Computed values

Compound	Symmetry	System	Method	Theoretical band gap [eV]
hexagonal BiBaLi(11-20)	P63/mmc	d_slab = 5.0 Å	HSE06	0.93
Sr2SiO4	Fddd	-	r2SCAN	4.62